Calculated properties

At the r²SCAN+rVV10 level, (001)-oriented polar orthorhombic Hf$_{0.5}$Zr$_{0.5}$O$_{2}$ (space group Pca2_1) between short-circuited niobium-terminated NbN(111) electrodes (8 cation planes thick, ordered alloy, rock-salt NbN strained to fit the film, abrupt single-domain model, polarization counted from cubic fluorite, at the interface that the polarization points toward) (remark: not checked against measurements; an electrode reconstructed; the film reconstructed here) shows a distance from the film's outermost cations to the electrode's first plane of 2.65 Å, a buckling of the electrode's first plane of 0.37 Å, a Bader charge of the nearer half of the electrode of 2.72 e/nm², a mean Bader charge of the film's outermost O of -1.34 e and a greatest height of the film's O beyond its outermost cations of 1.40 Å.